Simulation summary

Sn5Sb [Cm], (010) surface, 6.0 Å film by rev-vdW-DF2 (remark: doubtful: it includes the strain energy of another functional's geometry) → specific surface energy 0.4 J m⁻²